bcc iron was studied in WC, where its magnetization M equals 2.07 μB/atom. Measurements on Fe (Im-3m) find a saturation moment per atom of 2.2 μB (bcc). CoCu2 (I4/mmm) was studied in DFT (PBEsol), where its magnetization M equals 0.53 μB/atom. cubic europium telluride (Fm-3m) (-2% axial strain in the [111] direction) was studied in DFT (PBE), where its magnetization M equals 3.49 μB/atom. monoclinic CuMn2AsSe4 (Cm) (+1% (001) biaxial strain) was studied in DFT (PBEsol), where its magnetization M equals 0.00 μB/atom. CsCl-type MnNi was studied in PW91 (remark: not the ground state), where its magnetization M equals 0.00 μB/atom. orthorhombic CoNiF4 (Cmmm) (+2.4% (001) biaxial strain) was studied in DFT (PBEsol), where its magnetization M equals 0.17 μB/atom. Within DFT (PBEsol), monoclinic CuCo2CrO4 (C2/m) (-1% (001) biaxial strain) is found to have a magnetization M of 0.52 μB/atom. monoclinic Na3Co3TeO8 (C2/m) was studied in PBE+U, where its magnetization M equals 0.13 μB/atom. orthorhombic FeCo2Ni4Au (Pmm2) (+2% biaxial strain parallel to (100), zero out-of-plane strain) was studied in DFT (PBE), where its magnetization M equals 1.08 μB/atom. Within DFT (PBEsol), Hf2CrCN2 (I4/mmm) (remark: not the ground state) is found to have a magnetization M of 0.36 μB/atom. Within DFT-LDA, Fe2PtNi (P3m1) (on the lattice of Ru2PtNi) is found to have a magnetization M of 1.59 μB/atom. Within DFT (PBE), orthorhombic HfV3O8 (Immm) (at a pressure of 3 GPa) is found to have a magnetization M of 0.25 μB/atom. trigonal TaRu3N4 (P-3m1) was studied in WC, where its magnetization M equals 0.00 μB/atom. orthorhombic La2Cr2In (Pbam) was studied in DFT (PBE), where its magnetization M equals 0.00 μB/atom. Within DFT (PBE), hexagonal Mn2AlAs3 (P-6m2) is found to have a magnetization M of 0.98 μB/atom. Within WC, FeMnNiPt (P4/mmm) is found to have a magnetization M of 1.74 μB/atom.